formula & symmetry & case & theory & result \\
\hline
SnNi$_{2}$Sb & P-6m2, no. 187 & +2.4% biaxial strain parallel to (0001) & PBEsol & basal-plane ρλ 7.921 10⁻¹⁶ Ω m²; c-axis resistivity scaling figure of merit (ρ$_{0λ}$) 18.65 10⁻¹⁶ Ω m²; energy difference ΔE with respect to the unstrained lattice 12.36 meV per atom; mean biaxial stress (tension positive) 5.062 GPa \\
TiHfIr2 & P4/mmm & on the lattice of ScHfIr2 & PBEsol & basal-plane ρλ 11.74 10⁻¹⁶ Ω m²; c-axis resistivity scaling figure of merit (ρ$_{0λ}$) 8.015 10⁻¹⁶ Ω m² \\
Hf$_{2}$C & R-3m, no. 166 & - & r²SCAN & basal-plane ρλ 11.54 10⁻¹⁶ Ω m²; c-axis resistivity scaling figure of merit (ρ$_{0λ}$) 13.88 10⁻¹⁶ Ω m² \\
AuPt$_{2}$ & P-3m1, no. 164 & - & r²SCAN & basal-plane ρλ 5.039 10⁻¹⁶ Ω m²; c-axis resistivity scaling figure of merit (ρ$_{0λ}$) 8.288 10⁻¹⁶ Ω m² \\
Cu$_{2}$AuY$_{3}$ & P4/mmm, no. 123 & - & PBEsol & basal-plane ρλ 11.38 10⁻¹⁶ Ω m²; c-axis resistivity scaling figure of merit (ρ$_{0λ}$) 15.07 10⁻¹⁶ Ω m²; Poisson's ratio (Hill) 0.312; polycrystalline P-wave velocity 4.092 km/s; shear sound speed (polycrystalline) 2.137 km/s; Debye characteristic temperature from elastic data 258.4 K \\
In$_{2}$ZnMg$_{3}$ & P4/mmm, no. 123 & - & PBEsol & basal-plane ρλ 7.646 10⁻¹⁶ Ω m²; c-axis resistivity scaling figure of merit (ρ$_{0λ}$) 8.057 10⁻¹⁶ Ω m²; Poisson's ratio (Hill) 0.327; polycrystalline P-wave velocity 3.851 km/s; shear sound speed (polycrystalline) 1.954 km/s; Debye characteristic temperature from elastic data 237.1 K \\
CuNb & P4/mmm, no. 123 & - & AM05 & basal-plane ρλ 4.570 10⁻¹⁶ Ω m²; c-axis resistivity scaling figure of merit (ρ$_{0λ}$) 11.05 10⁻¹⁶ Ω m² \\
GaCuNiPd & I-4m2, no. 119 & - & r²SCAN & basal-plane ρλ 13.39 10⁻¹⁶ Ω m²; c-axis resistivity scaling figure of merit (ρ$_{0λ}$) 6.474 10⁻¹⁶ Ω m² \\
HfZr3Cu2 & P4mm & - & PBEsol & basal-plane ρλ 14.19 10⁻¹⁶ Ω m²; c-axis resistivity scaling figure of merit (ρ$_{0λ}$) 24.25 10⁻¹⁶ Ω m²; Poisson's ratio (Hill) 0.315; polycrystalline P-wave velocity 4.691 km/s; shear sound speed (polycrystalline) 2.438 km/s; Debye characteristic temperature from elastic data 306.9 K \\
Pt$_{2}$Hf & I4/mmm, no. 139 & - & r²SCAN & basal-plane ρλ 12.81 10⁻¹⁶ Ω m²; c-axis resistivity scaling figure of merit (ρ$_{0λ}$) 12.65 10⁻¹⁶ Ω m² \\
Cu$_{2}$NiTa & P4/mmm, no. 123 & keeping the TaNiAl$_{2}$ lattice & r²SCAN & basal-plane ρλ 7.855 10⁻¹⁶ Ω m²; c-axis resistivity scaling figure of merit (ρ$_{0λ}$) 11.94 10⁻¹⁶ Ω m² \\
ZnHf & P4/mmm, no. 123 & keeping the TiZn lattice & WC & basal-plane ρλ 5.320 10⁻¹⁶ Ω m²; c-axis resistivity scaling figure of merit (ρ$_{0λ}$) 12.49 10⁻¹⁶ Ω m² \\
Cu$_{3}$Au$_{2}$Ba & P6/mmm, no. 191 & - & PBEsol & basal-plane ρλ 17.46 10⁻¹⁶ Ω m²; c-axis resistivity scaling figure of merit (ρ$_{0λ}$) 8.403 10⁻¹⁶ Ω m²; Poisson's ratio (Hill) 0.343; polycrystalline P-wave velocity 3.590 km/s; shear sound speed (polycrystalline) 1.754 km/s; Debye characteristic temperature from elastic data 221.9 K \\
Zn$_{2}$CaSr$_{3}$ & P4/mmm, no. 123 & - & PBEsol & basal-plane ρλ 21.00 10⁻¹⁶ Ω m²; c-axis resistivity scaling figure of merit (ρ$_{0λ}$) 38.26 10⁻¹⁶ Ω m²; Poisson's ratio (Hill) 0.210; polycrystalline P-wave velocity 3.461 km/s; shear sound speed (polycrystalline) 2.095 km/s; Debye characteristic temperature from elastic data 213.4 K \\
LaNiZnSi & R3m & on the lattice of LaNiZnAl & r²SCAN & basal-plane ρλ 13.48 10⁻¹⁶ Ω m²; c-axis resistivity scaling figure of merit (ρ$_{0λ}$) 16.20 10⁻¹⁶ Ω m² \\
NbPdAl & I4mm & on the lattice of NbPdGa & PBEsol & basal-plane ρλ 13.41 10⁻¹⁶ Ω m²; c-axis resistivity scaling figure of merit (ρ$_{0λ}$) 26.40 10⁻¹⁶ Ω m² \\
ZnCuZrHf & P4mm, no. 99 & - & r²SCAN & basal-plane ρλ 11.65 10⁻¹⁶ Ω m²; c-axis resistivity scaling figure of merit (ρ$_{0λ}$) 14.03 10⁻¹⁶ Ω m² \\
Sc$_{2}$LuS$_{3}$ & P-3m1, no. 164 & - & PBEsol & basal-plane ρλ 9.302 10⁻¹⁶ Ω m²; c-axis resistivity scaling figure of merit (ρ$_{0λ}$) 9.915 10⁻¹⁶ Ω m²; Poisson's ratio (Hill) 0.278; polycrystalline P-wave velocity 5.725 km/s; shear sound speed (polycrystalline) 3.175 km/s; Debye characteristic temperature from elastic data 404.7 K \\
WPt & P4/nmm & - & r²SCAN & basal-plane ρλ 7.455 10⁻¹⁶ Ω m²; c-axis resistivity scaling figure of merit (ρ$_{0λ}$) 21.90 10⁻¹⁶ Ω m² \\
InSnAu$_{2}$Sb & P3m1, no. 156 & - & PBEsol & basal-plane ρλ 10.13 10⁻¹⁶ Ω m²; c-axis resistivity scaling figure of merit (ρ$_{0λ}$) 9.928 10⁻¹⁶ Ω m²; Poisson's ratio (Hill) 0.457; polycrystalline P-wave velocity 2.828 km/s; shear sound speed (polycrystalline) 0.794 km/s; Debye characteristic temperature from elastic data 93.61 K \\
AgSn3 & P4/mmm & - & PBEsol & basal-plane ρλ 8.471 10⁻¹⁶ Ω m²; Poisson's ratio (Hill) 0.439; polycrystalline P-wave velocity 2.913 km/s \\
InRh$_{3}$ & I4/mmm, no. 139 & keeping the Pd$_{3}$In lattice & r²SCAN & basal-plane ρλ 21.01 10⁻¹⁶ Ω m²; c-axis resistivity scaling figure of merit (ρ$_{0λ}$) 28.90 10⁻¹⁶ Ω m² \\
rocksalt ZrN & Fm-3m, no. 225 & under uniaxial strain of +2.4% in the [001] direction & r2SCAN-L & basal-plane ρλ 6.647 10⁻¹⁶ Ω m²; c-axis resistivity scaling figure of merit (ρ$_{0λ}$) 7.026 10⁻¹⁶ Ω m²; energy difference ΔE with respect to the unstrained lattice 9.316 meV per atom; uniaxial tensile stress (negative in compression) 10.25 GPa \\
Y2SbTe & P4/mmm & - & r²SCAN & basal-plane ρλ 19.74 10⁻¹⁶ Ω m²; c-axis resistivity scaling figure of merit (ρ$_{0λ}$) 20.43 10⁻¹⁶ Ω m² \\